1. GeMg4Se5 (space group #87): LDA harmonic average of the effective mass of holes over crystal directions 0.204 mₑ
2. YScAu2O6 (space group P2/m): r2SCAN (remark: doubtful) harmonic average of the effective mass of holes over crystal directions 0.972 mₑ
3. AgAlCdSe3 (space group #8): r²SCAN+D3(BJ)-ATM (remark: doubtful) harmonic average of the effective mass of holes over crystal directions 0.886 mₑ
4. Cd2HgMg2Te5 (space group #160): PBEsol harmonic average of the effective mass of holes over crystal directions 0.157 mₑ, G_H 12.98 GPa, polycrystalline Young's modulus (Hill) 35.06 GPa, elastic modulus C11 61.12 GPa, elastic modulus C12 31.04 GPa
5. BaMg2SbBi (space group P3m1): WC harmonic average of the effective mass of holes over crystal directions 0.189 mₑ
6. GaIrTiZn (space group #216): PBEsol harmonic average of the effective mass of holes over crystal directions 0.494 mₑ
7. C3NScSn3 (space group #6): PBEsol harmonic average of the effective mass of holes over crystal directions 0.331 mₑ, G_H 67.00 GPa, polycrystalline Young's modulus (Hill) 172.4 GPa, isotropic Poisson ratio (VRH) 0.287, isotropic aggregate V_P 6.112 km s⁻¹
8. As4BeGe2Zn (space group #82): PBEsol+D3(BJ) harmonic average of the effective mass of holes over crystal directions 0.138 mₑ, maximum zone-centre vibrational frequency of the computational cell 546.1 cm⁻¹, ΔH_mix relative to ZnGeAs2 (I-42d) and BeGeAs2 (I-42d) 8.060 meV atom⁻¹
9. O11SbScTi4 (space group #8): r2SCAN harmonic average of the effective mass of holes over crystal directions 1.977 mₑ, maximum zone-centre vibrational frequency of the computational cell 933.5 cm⁻¹
10. GaB2NP2 (space group P3m1): PBEsol harmonic average of the effective mass of holes over crystal directions 0.372 mₑ, G_H 132.5 GPa, polycrystalline Young's modulus (Hill) 314.3 GPa, elastic modulus C11 368.8 GPa, elastic modulus C12 70.25 GPa
11. GaIn4P4Sb (space group #44): r2SCAN (remark: doubtful) harmonic average of the effective mass of holes over crystal directions 0.134 mₑ
12. Cl6RbV (space group #216): EV93 (remark: doubtful) harmonic average of the effective mass of holes over crystal directions 2.459 mₑ
13. SnHgS2 (space group P3m1): r2SCAN (remark: doubtful: it relaxed to a cell whose proportions differ from the given one's by over 8%) harmonic average of the effective mass of holes over crystal directions 0.568 mₑ
14. AlLuO8Ta2 (space group #44): PBEsol (remark: doubtful: two programs disagree under PBEsol) harmonic average of the effective mass of holes over crystal directions 3.090 mₑ
15. Cu3S2Te2V (space group #35): LDA+U harmonic average of the effective mass of holes over crystal directions 0.436 mₑ
16. Mg2STe3Zn2 (space group #25): PBEsol harmonic average of the effective mass of holes over crystal directions 0.478 mₑ, G_H 17.58 GPa, polycrystalline Young's modulus (Hill) 46.82 GPa, maximum zone-centre vibrational frequency of the computational cell 335.9 cm⁻¹, ΔH_mix relative to Mg4STe3 (Pmm2) and Zn4STe3 (Pmm2) 19.06 meV atom⁻¹, isotropic Poisson ratio (VRH) 0.332